First-principles data

r²SCAN+rVV10 run on (0001) surface of β-Si3N4 bearing 6.0 NH2 and 6.0 NH per square nanometer, band of the skeletal bend at Mo bonded to four N (mixed with the skeletal bend at N bonded to two C and Mo; 2 modes per cell) at the reacting site after the step N-H* + Mo(NtBu)2(NMe2)2 → N-Mo(NtBu)2(NMe2)* + HNMe2, 1.5 nm² cell (remark: not checked against measurements; the product may have lower forms; less sure, as it couples to atoms that were held) finished: infrared intensity (per cell, field normal to the surface) = 1.9 km/mol
optB88-vdW//rev-vdW-DF2 run on CH3CHI adsorbed on Mo(110) precovered with 2.3 acac per nm², 1.75 nm² cell, acac: acetylacetonate (remark: the same calculation in rev-vdW-DF2 missed its lab check on clean surfaces; an adsorbed state may be short-lived; the layer has a lower arrangement that the search missed) finished: formation energy (against CH4(g), HI(g) and H2(g)) = 0.88 eV
r²SCAN ΔSCF on r²SCAN+rVV10 geometries run on pristine C54 TiSi2(001), Si atom (bonded to O and 3 C) of intact adsorbed SiMe3(OMe), coverage 0.64 per nm² (remark: its lab check passed, but had no case like this; the thin slab distorts; the surface is metastable, as it has a lower form; at best metastable, as a reacted form is lower; a bond of the surface opens; the hole is probably overscreened in this small cell) finished: core-level Si 2p3/2 binding energy (from the Fermi level, calibrated to one measured line) = 102.32 eV, core-level Si 2p3/2 binding-energy shift (relative to the substrate's own line) = 3.35 eV, final-state (screening) part of the Si 2p3/2 shift (relative to the substrate's own line) = 2.09 eV
r²SCAN+rVV10 on rev-vdW-DF2 geometries run on clean nickel (111) surface, ordered monolayer of the phosphonic acid C8H19O3P (R-PO(OH)2 → RPO3H* + ½ H2, R = octyl) (remark: not checked against measurements; a small difference, which magnifies errors) finished: reaction energy per added molecule (on going from 3.21 to 3.85 per nm², negative if favourable) = -2.2 eV, reaction energy per added molecule (on going from 3.85 to 4.81 per nm², negative if favourable) = -2.8 eV
LC-ωPBE-D3(BJ)/SMD//B3LYP-D4 with no outer waters run on aqueous ligand-exchange step [TaO(OH)4(H2O)]⁻ + C6H6O3 = [TaO(C6H5O3)(OH)3]⁻ + 2 H2O, ligand, in any protonation state: maltolate (remark: not checked against measurements, and ωB97M-V/SMD's mean absolute error on binding constants is 9.3 log units) finished: log10 of the equilibrium constant at 25 °C = 8.3
DFT-r2SCAN run on a-In-Zn-O (cation ratio In:Zn = 1:2), Zn atom (with a share of the trapped electrons; neighbours O at 1.90, 2.03 and 2.09 Å; nearest metal Zn at 2.43 Å; 2.95 Å from the defect) at interstitial H (charge -1; as a hydroxyl; nearest metals Zn at 2.5 Å, Zn at 2.5 Å, In at 2.7 Å, In at 2.9 Å and Zn at 3.0 Å) (remark: a learned potential made the glass; it may ionize in a larger cell; metals trap two of the electrons, and in HSE06 such forms are almost never as stable as charge +1; includes a lasting rearrangement of the glass) finished: gain of s electrons in the atom's sphere (relative to the same atom without the defect) = 0.07
DFT-r2SCAN run on a-In-Zn-O (cation ratio In:Zn = 1:5), O atom (bonded to 1 In and 3 Zn; 2.95 Å from the defect) at interstitial H (charge -1; as a hydroxyl; nearest metals Zn at 2.5 Å, Zn at 2.5 Å, Zn at 2.5 Å, Zn at 2.6 Å and Zn at 3.1 Å) (remark: such values missed their lab check; a learned potential made the glass; it may ionize in a larger cell; metals trap two of the electrons, and in HSE06 such forms are almost never as stable as charge +1; the sign means little, as η is near 1) finished: quadrupole coupling C_Q of ¹⁷O = 1.59 MHz, field-gradient asymmetry η = 0.93
r²SCAN+rVV10 run on WS2 (tungsten disulphide) (P63/mmc, hexagonal), 2H polytype, in tension along [10-10], other stresses relaxed finished: stiffness of the softest long-wavelength acoustic wave (at 22.5% tensile strain) = 5.4 GPa
r²SCAN+rVV10 run on W-site-doped 2H-WS2 (P63/mmc) with an atomic ratio Ru/(W + Ru) of 4.17% (7.7×10²⁰ cm⁻³), bulk layered crystal, periodic array of neutral dopants, at the undoped r2SCAN+rVV10 lattice, lowest competing form, site symmetry -6m2 (remark: not checked against measurements) finished: energy relative to the preferred form with site symmetry mm2 = 0.28 eV, mean nearest-neighbor distance of Ru = 2.383 Å, displacement of Ru from the lattice site = 0.00 Å, magnetic moment per dopant = 1.99 μB
r²SCAN molecular dynamics run on rearranged form of amorphous HfO2 with F, then modified (added HF: 5.0 per nm²), recoil ejection of HF from the surface, kick along the outward normal to the group HF as a whole, which has 1 F-Hf bond to the surface and whose F lies 2.49 Å below the highest atom, 1.19 nm² cell at 0 K, one trajectory after a recoil of 1.587 eV (remark: may be off, as the trajectory didn't conserve energy well; a learned potential made the glass) finished: largest displacement in the slab (as the HF comes clear) = 0.84 Å
DFT-r2SCAN run on OsSi (Pm-3m), free-standing 3.95 nm thick (110) film, 19 atomic layers, 300 K, current along [001], by projection on atomic spheres finished: share of the ballistic conductance carried by surface states (over 75% of their weight within 5 Å of the surface) = 24 %
r²SCAN ΔSCF on r²SCAN+rVV10 geometries run on AlN(10-10) (clean surface), C atom (in C6H18HfN3; bonded to 3 H and N; C-N 1.46 Å) of the adsorbed product of the step Hf(NMe2)4 → Hf(NMe2)3* + NMe2*, coverage 1.08 per nm² (remark: not checked against measurements; the product may have lower forms) finished: core-level C 1s binding-energy shift (relative to C bonded to 3 H and N in gaseous Hf(NMe2)4, a mean over 8 such atoms) = -0.58 eV, initial-state part of the C 1s shift (relative to C bonded to 3 H and N in gaseous Hf(NMe2)4, a mean over 8 such atoms) = 0.61 eV, final-state (screening) part of the C 1s shift (relative to C bonded to 3 H and N in gaseous Hf(NMe2)4, a mean over 8 such atoms) = -1.19 eV